Calculated properties

## SrAuP [P63/mmc]
r²SCAN results
volume per atom: 23.1 A^3/atom

## CaRuP [P4/nmm]
r²SCAN results
volume per atom: 18.5 A^3/atom

## Rb2NiPdCl6 [Fm-3m]
r²SCAN+U results
volume per atom: 24.0 A^3/atom

## PtCu5Zn4 [C2/m]
r²SCAN results
volume per atom: 12.7 A^3/atom

## ZrTi2Ru [P4/mmm]
r²SCAN results
volume per atom: 17.1 A^3/atom

## NiPtGe [P4/nmm]
r²SCAN results
volume per atom: 13.6 A^3/atom

## In5GaBi [P4/mmm]
r²SCAN results
volume per atom: 27.0 A^3/atom

## KEu2TaO6 [C2/m]
r²SCAN results
volume per atom: 14.6 A^3/atom

## K3Tl(SeO4)2 [P-3m1]
r²SCAN results
volume per atom: 18.3 A^3/atom

## Ni2Pd6Cu3 [P-1]
r²SCAN results
volume per atom: 13.4 A^3/atom

## LiIrTl2H6 [P-3m1]
r²SCAN results
volume per atom: 13.4 A^3/atom

## Sc2Rh3Si [P6_3/mmc]
r²SCAN results
volume per atom: 15.6 A^3/atom